According to r²SCAN, Zn on Si's site near the interface of amorphous SiO2 on amorphous InGaZnO4 (model 2) (5.7 Å into the amorphous SiO2 from interface 2, at a site bonded to 4 O) (remark: one site in one model; shallow levels aren't counted) has a stable defect charge at EF − EV = 0, with EV that of a-InGaZnO₄ of 0.00 e and a charge state of lowest formation energy at the conduction band minimum of amorphous InGaZnO₄ of -2 e.
According to HSE06, substitutional Mg on an Ga site near the amorphous Al₂O₃/amorphous InGaZnO₄ interface (distance to interface 2 = 0.2 Å, in a-InGaZnO₄, O coordination number 5) (remark: one site in one model; shallow levels aren't counted) has a stable defect charge at EF − EV = 0, with EV that of a-InGaZnO₄ of 1 e and a charge state of lowest formation energy at the conduction band minimum of amorphous InGaZnO₄ of -1 e.